{"formula": "2H-aluminum nitride", "case": "(B_Al–Ca_Al) defect complex, charge +1, spin 1, about C1 symmetry, nucleus: Al with 4 N at 1.83 to 1.91 Å, 1.91 Å from the atom with the most spin", "xc": "PBEsol on HSE06 geometries", "remark": "the isotropic part lacks core polarization", "isotropic ²⁷Al hyperfine coupling a [MHz]": -11.6, "axial ²⁷Al hyperfine coupling b (A∥ = a + 2b) [MHz]": 0.47}
{"formula": "alpha-alumina", "sg": "R3̄c, rhombohedral", "case": "(Hf_Al–N_O) defect complex, charge -1, spin 1/2, about C1 symmetry, nucleus: Al with 6 O at 1.85 to 2.00 Å, 3.46 Å from the atom with the most spin", "xc": "DD-PBE0 on HSE06 geometries", "remark": "the isotropic part lacks core polarization", "isotropic ²⁷Al hyperfine coupling a [MHz]": 22.8, "axial ²⁷Al hyperfine coupling b (A∥ = a + 2b) [MHz]": 1.31}